First-principles data

crystal  system  method  remark  result
reaction Ru(hfac)2(CO)2* → Ru(hfac)(CO)2* + hfac* on Ru(0001) precovered with 5.0 O per nm²  1.59 nm² cell, hfac: hexafluoroacetylacetonate  r2SCAN+rVV10//rev-vdW-DF2  the same calculation in rev-vdW-DF2 missed its lab check on clean surfaces' barriers; the barrier may be too high, as the path starts above the reactants' lowest state; any barrier to entering the layer is left out; DFT didn't follow the whole path  saddle-point energy with respect to the gaseous reactant -1.93 eV
the reaction Ir(acac)(CO)2* → Ir(acac)(CO)* + CO* on Ir(111) precovered with 11.2 Al per nm²  1.61 nm² cell, acac: acetylacetonate  r2SCAN+rVV10//rev-vdW-DF2  the same calculation in rev-vdW-DF2 missed its lab check on clean surfaces' barriers; the surface itself rearranges; the search may have missed a lower arrangement of the layer; a lower path, on which other bonds change too, may exist; DFT didn't follow the whole path  saddle-point energy with respect to the gaseous reactant -3.73 eV
dissociation of adsorbed (CH3)3CNH2 into adsorbed CH3C(CH2)(CH3)NH2 and H on Mo(110) with 2.3 preadsorbed Cp ligands per nm²  1.75 nm² cell  RPBE//rev-vdW-DF2  any barrier to entering the layer is left out  saddle-point energy with respect to the gaseous reactant 1.43 eV
the reaction Rh(CH2CHCHCH2)(Cp)* → Rh(cyclo[CCHCHCHCH])(CH2CHCHCH2)* + H* on Rh(111) precovered with 7.6 CO per nm²  1.57 nm² cell  rev-vdW-DF2  this method missed its lab check on clean surfaces' barriers; the barrier may be too low, as DFT didn't follow the whole path  saddle-point energy with respect to the gaseous reactant -1.76 eV; transition-state energy relative to that on the clean surface, both referenced to the gas phase 0.54 eV